First-principles data

formula & case & method & remark & TS energy relative to separated reactants [eV] & activation barrier from the adsorbed state [eV] & ΔE_r for forming the adsorbed products from the non-interacting reactants [eV] & reaction energy to the fully separated products, referenced to the separated reactants [eV] \\
\hline
dried amorphous SiO2 surface exposing strained Si sites (free OH density 1.4 nm⁻²) & reaction [C6H5N]H* + MoO2Cl2 → [C6H5N]MoO2Cl* + HCl at a full inhibitor layer of aniline (bound by aniline → C6H6N* + H*; 1.4 per nm²), cell footprint 1.45 nm² & HSE06-D3(BJ)//r2SCAN+rVV10 & not checked against measurements; one patch of a glass that a learned potential made; the slab has a lower form & 0.44 & 1.25 & -0.11 & 0.26 \\